First-principles data

compound	space group	theory	remark	result
tetragonal Sc2PSe	P4/mmm	r2SCAN	without LO-TO splitting	highest-frequency Γ mode without LO–TO splitting 300 cm⁻¹
Fr2AsOCl5	I4mm	PBEsol	doubtful	relative permittivity ε_r (electronic contribution, averaged over directions) 3.184; zero-frequency electronic refractive index (directional average) 1.784